Calculated properties

reactant complex of the gas-phase reaction Ru(C2H5)Cp(CO) + Si(NH2)4 → RuH(NHSi(NH2)3)(C2H5)Cp(CO), singlet; second reactant: a molecular model of an amino group; surface modeled: silicon nitride by ωB97X-D3(BJ) → entropy with respect to the infinitely separated reactants (298 K, 1 bar) -173.8 J/(mol K), q_Hirshfeld (first reactant fragment) -0.17 e
intermediate formed en route to Mo(BCl₂O)Cl₅ in the gas-phase addition reaction between MoOCl₄ and BCl₃, total spin 0, having both the existing and the new bonds by ωB97X-D3(BJ) → entropy with respect to the infinitely separated reactants (298 K, 1 bar) -175.7 J/(mol K), q_Hirshfeld (first reactant fragment) 0.16 e
gas-phase SiCl₄ + Al(CH₃)₃ ligand-exchange product complex before dissociation into SiCl₃CH₃ and Al(CH₃)₂Cl, spin singlet by ωB97X-D3(BJ) → entropy with respect to the infinitely separated reactants (298 K, 1 bar) -148.5 J/(mol K), Cl···Al separation in the additional bonding contact between the reactants 2.60 Å, MBO of the extra Cl–Al bond between the two reactants 0.29, q_Hirshfeld (first reactant fragment) -0.04 e
reaction intermediate of MoO₂F₂ + BH₃ → MoH(O)₂F + BH₂F (ligand exchange, gas phase), total spin 0, having both the existing and the new bonds by ωB97X-D3(BJ) → entropy with respect to the infinitely separated reactants (298 K, 1 bar) -141.4 J/(mol K), Mo···B separation in the additional bonding contact between the reactants 2.54 Å, MBO of the extra Mo–B bond between the two reactants 0.22, q_Hirshfeld (first reactant fragment) 0.09 e